Simulation summary

revPBE+D3(BJ) predicts that BaZn2As2(0 1 0) (space group Pnma) (t_film = 6.3 Å) has an electron affinity (EA) of 3.25 eV.
RPBE gives a film with its surfaces parallel to the (11-20) planes of TaN (tantalum nitride) (t ≈ 7 Å, outermost Ta atoms replaced with V) a DOS within ~0.2 eV of EF of 0.295 states/eV per atom, a spin polarization near EF of 22.02 % and a highest spin magnetic moment among all atomic sites of 1.285 μ_B.
PET-OMat-S (machine-learned potential) predicts that W4Mo(0001) (space group R-3m) (t_film = 9.1 Å) has a surface formation energy of 3.59 J/m².
r²SCAN+D3(BJ) predicts that the (100) surface of Al3P2As (space group I-4m2) (5.9 Å film) has a calculated energy band gap of 0.62 eV.
r2SCAN gives Zr substituting for Sc (site 2 of 2) in Sc2GaAlO6 (space group R3) (1 in 8) (remark: doubtful: it includes the strain energy of another functional's geometry) an energy of substitution of 2.89 eV.
rSCAN predicts that a neutral O vacancy (site 2 of 2) in Li2MnSiO4 (space group Fmm2) (32-atom cell) has a calculated width of the largest electronic gap close to EF of 2.306 eV and a calculated HOMO-LUMO energy gap ΔEHL of 2.306 eV.
HSE06@PBE predicts that the (100) surface of SnSi3 (space group P2/m) (22.8 Å film, hydrogen-capped) has a calculated direct gap Eg,dir of 0.927 eV.
PBEsol predicts that selenium substituting for arsenic (Se_{As}) in InGa2AsSb2 (space group P3m1) (1/4 substitution) has a unit cell dimension a of 4.357 Å, a cell length c of 10.59 Å, an average of the 4 shortest interatomic distances from the doping site of 2.703 Å and a ΔV/V (per-atom volumes) of 1.486 %.
WC predicts that silicon substituting for antimony (Si_{Sb}) in a sheet of BiSbTe3 (14.3% Si-doped, at an in-plane biaxial strain of +0.8%) has a vacuum work function of 4.89 eV.
PBEsol gives a neutral Al vacancy in BAlP2 (space group R3m) (28-atom cell) (remark: doubtful: the moment doesn't fit the electron count, so bands are partly filled on this k-mesh) a net magnetic moment of the simulation cell (spin only) of 0.509 μ_B and a highest spin magnetic moment among all atomic sites of 0.047 μ_B.
r2SCAN predicts that a neutral arsenic-on-aluminum antisite defect (As_{Al}) (site 3 of 5) in Al5PAs4 (space group R3m) (40-atom host supercell) has a calculated width of the largest electronic gap close to EF of 0.212 eV and a calculated HOMO-LUMO energy gap ΔEHL of 0.163 eV.
PBEsol predicts that the (10-10) surface plane of Rb2SnF6 (rubidium hexafluorostannate) (space group P-3m1) (t_film = 21.4 Å) (remark: doubtful: it includes the strain energy of another functional's geometry) has a surface formation energy of 0.24 J/m².